Computed values

Within r²SCAN, monoclinic Ba4PIBr4 (Cm) is found to have a mean separation ⟨d⟩ between iodine and its 3 closest neighbors of 3.482 angstrom and a mean separation ⟨d⟩ between bromine and its 3 closest neighbors of 3.282 angstrom.
Within HSE, Sn4AsI3Br2 (C2/m) is found to have a mean separation ⟨d⟩ between iodine and its 3 closest neighbors of 3.201 angstrom and a mean separation ⟨d⟩ between bromine and its 3 closest neighbors of 3.025 angstrom.
monoclinic ordered LaPtI0.75Br0.25 (Cm) was studied in r²SCAN+D3(BJ), where its mean separation ⟨d⟩ between iodine and its 3 closest neighbors equals 3.322 angstrom and its mean separation ⟨d⟩ between bromine and its 3 closest neighbors equals 3.129 angstrom.
Within r²SCAN+D3(BJ), monoclinic K2ThI5Br (Cm) is found to have a mean separation ⟨d⟩ between iodine and its 3 closest neighbors of 3.354 angstrom and a mean separation ⟨d⟩ between bromine and its 3 closest neighbors of 3.141 angstrom.
Sn4AsI5 (C2/m) was studied in HSE, where its mean separation ⟨d⟩ between iodine and its 3 closest neighbors equals 3.210 angstrom.
Bi4Se4IBr2Cl (Cm) was studied in r²SCAN+D3(BJ), where its mean separation ⟨d⟩ between iodine and its 3 closest neighbors equals 3.237 angstrom and its mean separation ⟨d⟩ between chlorine and its 3 closest neighbors equals 2.975 angstrom.
monoclinic ordered MgVI0.5Br3.5 (Cm) was studied in r²SCAN+D3(BJ) (remark: not the ground state), where its mean separation ⟨d⟩ between iodine and its 3 closest neighbors equals 2.821 angstrom and its mean separation ⟨d⟩ between bromine and its 3 closest neighbors equals 2.660 angstrom.